Computed values

1. interstitial H at the Σ3 (112)[1-10] STGB in CsCl-structured RuAl, boundary loaded with 4.59 solute atoms per nm²: PBEsol + Landauer transport (remark: the same calculation in r2SCAN missed its lab check on pure metals' clean boundaries) specific resistance added to the clean boundary's -0.014 fΩ m², specific resistance 0.608 fΩ m², mean electron reflection probability 45.4 %, Landauer conductance per area 0.7466 ×10¹⁵ S/m²
2. P at the Σ11 (113)[1-10] symmetric tilt grain boundary in fcc Cu, substituting for Cu, 1.18 solute atoms per nm²: LAK + Landauer transport (remark: the same calculation in r2SCAN missed its lab check on pure metals' clean boundaries; may not be converged) specific resistance added to the clean boundary's 0.125 fΩ m², specific resistance 0.192 fΩ m², mean electron reflection probability 17.8 %, Landauer conductance per area 0.9303 ×10¹⁵ S/m²
3. Ta at the Σ9 (221)[1-10] symmetric tilt grain boundary in bcc Mo, substitutional solute on the Mo site, 3.36 atoms nm⁻²: LAK + Landauer transport (remark: the same calculation in r2SCAN missed its lab check on pure metals' clean boundaries; may not be converged) specific resistance added to the clean boundary's -0.208 fΩ m², specific resistance 0.737 fΩ m², mean electron reflection probability 45.9 %, Landauer conductance per area 0.6225 ×10¹⁵ S/m²
4. interstitial O at the asymmetric 64° grain boundary (8 -9 1 12)/(3 2 -5 -18) in hcp Ru, site ranked 151 of 159 from the most stable by a learned potential, 0.8 solute atoms per nm²: LAK + Landauer transport (remark: the same calculation in r2SCAN missed its lab check on pure metals' clean boundaries) specific resistance added to the clean boundary's 0.066 fΩ m², specific resistance 0.764 fΩ m², mean electron reflection probability (incident from the (8 -9 1 12) grain) 56.1 %, mean electron reflection probability (incident from the (3 2 -5 -18) grain) 57.9 %, Landauer conductance per area 0.7453 ×10¹⁵ S/m²
5. S at the Σ3 (112) symmetric tilt boundary with a [1-10] tilt axis in fcc iridium, substitutional solute on the Ir site, 5.52 atoms nm⁻²: LAK + Landauer transport (remark: the same calculation in r2SCAN missed its lab check on pure metals' clean boundaries; may not be converged) specific resistance added to the clean boundary's 0.241 fΩ m², specific resistance 0.844 fΩ m², mean electron reflection probability 62.4 %, Landauer conductance per area 0.7393 ×10¹⁵ S/m²
6. phosphorus on the Ni sublattice at the Σ3 (112)[1-10] symmetric tilt grain boundary in NiAl with the CsCl structure, boundary loaded with 2.49 solute atoms per nm²: r²SCAN + Landauer transport (remark: this method missed its lab check on pure metals' clean boundaries; may not be converged) specific resistance added to the clean boundary's 0.45 fΩ m², specific resistance 0.741 fΩ m², mean electron reflection probability 43.7 %, Landauer conductance per area 0.5894 ×10¹⁵ S/m²
7. Ta-decorated Σ11 (113)[1-10] STGB of FCC Rh, substitutional solute on the Rh site, 1.19 atoms nm⁻²: r²SCAN + Landauer transport (remark: this method missed its lab check on pure metals' clean boundaries; the solute hardly binds there; the solute's site lies off the boundary plane; may not be converged) specific resistance added to the clean boundary's 0.046 fΩ m², specific resistance 0.240 fΩ m², mean electron reflection probability 36.2 %, Landauer conductance per area 1.508 ×10¹⁵ S/m²